{"formula": "bcc Mo bicrystal with Ca at its Σ3 (110) twist boundary", "case": "1 solute atom per 0.84 nm²", "xc": "r2SCAN", "remark": "only its sign was checked against measurements", "free-surface minus interface segregation energy per solute atom (Rice-Wang, negative = embrittling), with the solute at its as-cleaved surface site [eV]": -3.26, "segregation-induced change in ideal work of fracture per unit area, solute staying at its as-cleaved site [J/m2]": -0.62}